formula  symmetry  functional  result
Sc₂BaP₂  I4/mmm, #139  r2SCAN+rVV10  barium 5p occupation number per atom 6.0; E_F-referenced center of mass of the occupied Ba 5p partial DOS -14.36 eV; scandium 3d occupation number per atom 1.9; E_F-referenced center of mass of the occupied Sc 3d partial DOS -2.29 eV; phosphorus 3p occupation number per atom 4.3; E_F-referenced center of mass of the occupied P 3p partial DOS -3.15 eV
Al₅Cu₆  Cmmm, #65  r2SCAN meta-GGA  copper 3d occupation number per atom 9.7; E_F-referenced center of mass of the occupied Cu 3d partial DOS -4.02 eV; aluminum 3p occupation number per atom 2.6; E_F-referenced center of mass of the occupied Al 3p partial DOS -4.35 eV
Ga₇Zn₃Co₂  C2/c, #15  r2SCAN meta-GGA  cobalt 3d occupation number per atom 8.1; E_F-referenced center of mass of the occupied Co 3d partial DOS -2.11 eV; zinc 3d occupation number per atom 10; E_F-referenced center of mass of the occupied Zn 3d partial DOS -7.76 eV; gallium 4s occupation number per atom 1.2; E_F-referenced center of mass of the occupied Ga 4s partial DOS -6.78 eV
In₂CaCl₆  C2/c, #15  r2SCAN+rVV10  indium 5s occupation number per atom 1.0; In 5s-band center vs. VBM (occupied states) -4.45 eV; indium 5p occupation number per atom 1.4; chlorine 3p occupation number per atom 5.5; Cl 3p-band center vs. VBM (occupied states) -1.73 eV
Au₁₄PtPd  Amm2, #38  r2SCAN meta-GGA  palladium 4d occupation number per atom 9.4; E_F-referenced center of mass of the occupied Pd 4d partial DOS -2.10 eV; platinum 5d occupation number per atom 9.2; E_F-referenced center of mass of the occupied Pt 5d partial DOS -2.36 eV; gold 5d occupation number per atom 9.8; E_F-referenced center of mass of the occupied Au 5d partial DOS -4.24 eV
TiTaMn  Imma  r2SCAN meta-GGA  titanium 3d occupation number per atom 2.8; E_F-referenced center of mass of the occupied Ti 3d partial DOS -1.27 eV; tantalum 5d occupation number per atom 4.2; E_F-referenced center of mass of the occupied Ta 5d partial DOS -2.10 eV; manganese 3d occupation number per atom 5.9; E_F-referenced center of mass of the occupied Mn 3d partial DOS -1.87 eV
NaLiTl2F8  P2/m  r2SCAN meta-GGA  thallium 6s occupation number per atom 0.6; Tl 6s-band center vs. VBM (occupied states) -4.45 eV; thallium 6p occupation number per atom 0.5; Tl 6p-band center vs. VBM (occupied states) -2.42 eV; fluorine 2p occupation number per atom 5.6; F 2p-band center vs. VBM (occupied states) -1.37 eV
Zn₂Pd₃Y  P6₃/mmc, #194  r2SCAN meta-GGA  yttrium 4d occupation number per atom 2.0; E_F-referenced center of mass of the occupied Y 4d partial DOS -2.75 eV; palladium 4d occupation number per atom 9.5; E_F-referenced center of mass of the occupied Pd 4d partial DOS -3.28 eV; zinc 3d occupation number per atom 10; E_F-referenced center of mass of the occupied Zn 3d partial DOS -7.36 eV
EuScGe  I4/mmm  r2SCAN meta-GGA  europium 5d occupation number per atom 1.5; E_F-referenced center of mass of the occupied Eu 5d partial DOS -2.20 eV; europium 4f occupation number per atom 6.8; E_F-referenced center of mass of the occupied Eu 4f partial DOS -0.30 eV; scandium 3d occupation number per atom 1.7; E_F-referenced center of mass of the occupied Sc 3d partial DOS -1.52 eV
Al₃AuLa₂  P6₃/mmc, #194  r2SCAN meta-GGA  lanthanum 5d occupation number per atom 2.5; E_F-referenced center of mass of the occupied La 5d partial DOS -2.06 eV; lanthanum 4f occupation number per atom 0.2; E_F-referenced center of mass of the occupied La 4f partial DOS -1.39 eV; gold 5d occupation number per atom 9.5; E_F-referenced center of mass of the occupied Au 5d partial DOS -5.20 eV
monazite EuPO₄  -  r2SCAN meta-GGA  europium 5d occupation number per atom 1.1; Eu 5d-band center vs. VBM (occupied states) -3.50 eV; europium 4f occupation number per atom 6.2; Eu 4f-band center vs. VBM (occupied states) -1.01 eV; phosphorus 3p occupation number per atom 1.0; P 3p-band center vs. VBM (occupied states) -5.08 eV
C₁₇H₁₆BrClN₂Pt  P-1, #2  r2SCAN+rVV10  nitrogen 2p occupation number per atom 3.4; N 2p-band center vs. VBM (occupied states) -6.16 eV; hydrogen 1s occupation number per atom 0.7; H 1s-band center vs. VBM (occupied states) -5.95 eV; platinum 5d occupation number per atom 8.5; Pt 5d-band center vs. VBM (occupied states) -1.35 eV